Simulation summary

PBE gives a (100)-oriented SnBi surface in I-4m2 (thickness t = 15.5 Å) an E<sub>vac</sub> − E<sub>F</sub> of 4.1 eV.
r2SCAN gives a (111)-oriented FeCo<sub>3</sub> surface in Pm-3m (thickness t = 4.0 Å) an E<sub>vac</sub> − E<sub>F</sub> of 4.8 eV.
PBE predicts that a (010)-oriented AgBiS surface in Pnma (thickness t = 8.8 Å) has an E<sub>vac</sub> − E<sub>F</sub> of 4.5 eV.
RPBE predicts that the (100) surface of MnVO4 in Cmmm (9.4 Å film) has an E<sub>vac</sub> − E<sub>F</sub> of 6.3 eV.
PBEsol gives a (100)-oriented LaRh<sub>2</sub>B<sub>2</sub>C surface in I4/mmm (thickness t = 3.9 Å) an E<sub>vac</sub> − E<sub>F</sub> of 3.8 eV.
PBEsol predicts that a (100)-oriented film of LiFeAs (thickness of about 8 Å, with substitution of the outermost Li by Cd) has an E<sub>vac</sub> − E<sub>F</sub> of 4.5 eV.
PBEsol gives the (11-20) surface of NaMoSO in R3m (7.6 Å film) an E<sub>vac</sub> − E<sub>F</sub> of 2.7 eV.
PBEsol predicts that a (100)-oriented film of InBi (thickness of about 12 Å, with substitution of the outermost Bi by As) has an E<sub>vac</sub> − E<sub>F</sub> of 4.3 eV.